DFT results

Formula & Symmetry & System & Theory & Volume [Å³/atom] \\
\hline
Hf₆N₆TeS₂ & P3̄1m & - & AM05 & 15 \\
U₂Mn & P6/mmm & - & PET-OMat-S (machine-learned potential) & 16 \\
HgAsSb & P3m1 & - & HSE06 hybrid DFT & 26 \\
Ta3ReS6Se2 & Imm2 & - & rVV10 & 20 \\
CuNiAl & P3m1 & - & PET-OMat-S (machine-learned potential) & 13 \\
Sc₄RuNi₂Zn & R3̄m & - & DFT (PBEsol) & 16 \\
LiO₂Br & P4₂/ncm & +1.2% equibiaxial strain in (001) & rev-vdW-DF2 & 14 \\
TaAu₂ & Immm & - & DFT (PBEsol) & 17 \\